Computed values

V7Pt (I4/mmm) | r²SCAN+SOC | electronic density of states near the Fermi level (within about 0.4 eV): 0.860 states/eV per atom
Pd5Ag7Sn3Sb (Pm), Pb substituting for Ag (site 6 of 7), 1 in 14 | DFT-r2SCAN | electronic density of states near the Fermi level (within about 0.4 eV): 0.352 states/eV per atom
Y2IrNi3As4 (P-4m2), neutral Ir-on-Ni antisite (4-fold site), 30-atom cell | HISS | electronic density of states near the Fermi level (within about 0.4 eV): 0.265 states/eV per atom
TaWS₂Te₂ (P6̄m2, No. 187), Nb_{Ta}, 25% Nb doping | OFR2 (remark: doubtful: the cells may differ in a second way, such as a distortion that only some of them made, so their differences needn't come from the stated change) | electronic density of states near the Fermi level (within about 0.4 eV): 0.567 states/eV per atom
3R-tantalum diselenide, In_{Ta}, 25% In doping | HSE06+D3(BJ) | electronic density of states near the Fermi level (within about 0.4 eV): 0.095 states/eV per atom
Sc₄GeTe₃ (Cmmm, No. 65) | DFT-HSE06 | electronic density of states near the Fermi level (within about 0.4 eV): 0.384 states/eV per atom
La₆Rh₂CoAu (R3, No. 146), Ir_{Rh} (next to 1 Au and 6 La), on 1 of 8 sublattice sites | DFT-HSE06 | electronic density of states near the Fermi level (within about 0.4 eV): 0.684 states/eV per atom
NbMn₈Ru₃ (P3m1, No. 156) | SCAN+rVV10 | electronic density of states near the Fermi level (within about 0.4 eV): 1.035 states/eV per atom
TaIr (Pmma, No. 51), vanadium dopant on an iridium site (site 2 of 2), 16.7% V doping | r²SCAN+SOC | electronic density of states near the Fermi level (within about 0.4 eV): 0.686 states/eV per atom
Ge3Sb2Se3Te3 (P1), neutral O interstitial, 33-atom cell | rVV10 | electronic density of states near the Fermi level (within about 0.4 eV): 0.289 states/eV per atom
CuZrP₂ (P4/nmm, No. 129) | DFT-HSE06 | electronic density of states near the Fermi level (within about 0.4 eV): 0.233 states/eV per atom
β-zirconium monosilicide, Zn_{Si}, on 1 of 12 sublattice sites | AM05 | electronic density of states near the Fermi level (within about 0.4 eV): 0.355 states/eV per atom